compound  case  method  remark  log10 of the equilibrium fractional coverage of the molecular (non-dissociated) precursor state at 250 °C, ignoring its reactions
amorphous Si3N4 at coverages of 4.3 NH2/nm² and 4.3 NH/nm² after conversion of one N-H* site to N-MoOF3* by MoOF4 with release of HF  H2 adsorbed, 10 Pa gas pressure, 1.16 nm² cell  transition-state theory on HSE06-D3(BJ)//r²SCAN+rVV10  not checked against measurements; one patch of a glass that a learned potential made; the slab has a lower form  -7.6